DFT results

PBEsol ΔSCF on r2SCAN+rVV10 geometries predicts that a surface Mo atom (bonded to 10 Mo, and to O of the adsorbate; 0.1 Å above the adsorbate-free surface's top heavy atom; one of 2 alike) beside intact adsorbed (3-aminopropyl)triethoxysilane on Mo(110) (clean surface) (adsorbed at an areal density of 0.65/nm²) (remark: its lab check passed, but had no case like this) has a Mo 3d5/2 binding energy (referenced to the Fermi level, calibrated to one measured line) of 227.84 eV and an EB(Mo 3d5/2) − EB(substrate Mo 3d5/2) of -0.05 eV.